According to WC, a neutral missing O atom in ZnMgO2 (I-42d, no. 122) (under +0.75% of biaxial strain in the (001) plane, 32-atom cell, from the pure elements) (remark: doubtful: it includes the strain energy of another functional's geometry) has a formation energy E_f of 4.87 eV.
At the DFT-HSE06 level, a neutral Mn-on-Y antisite in MnYBaS4 (P21/m, no. 11) (28-atom cell, from the pure elements) (remark: doubtful: it includes the strain energy of another functional's geometry) shows a formation energy E_f of 4.52 eV.